Computed values

PBEsol on HSE06 geometries gives C in an interstitial position (C$_{\mathrm{i}}$) in α-Al$_2$O$_3$ (charge +3, spin 1/2, about C1 symmetry, nucleus: O with 1 C at 1.36 Å and 3 Al at 1.91 to 2.17 Å, 1.36 Å from the atom with the most spin) (remark: a lower, rearranged state exists) an isotropic ¹⁷O hyperfine coupling a of -31.1 MHz, an axial ¹⁷O hyperfine coupling b (A∥ = a + 2b) of -14.4 MHz, a quadrupole coupling eQVzz/h of ¹⁷O of -7.03 MHz and a net spin on the atom (in its Voronoi cell) of 0.078 electrons.
binary-encounter-Bethe (BEB) theory on Hartree-Fock orbitals with an ωB97M-V threshold gives gaseous Si(NH2)(NMe2)2 (name: amidobis(dimethylamido)silicon) (remark: not checked against measurements) a total electron-impact ionization cross section at 8 eV of 0.393 Å², a total electron-impact ionization cross section at 10 eV of 0.870 Å², a total electron-impact ionization cross section at 12 eV of 1.72 Å², a total electron-impact ionization cross section at 15 eV of 3.43 Å², a total electron-impact ionization cross section at 20 eV of 7.71 Å² and a total electron-impact ionization cross section at 30 eV of 14.4 Å².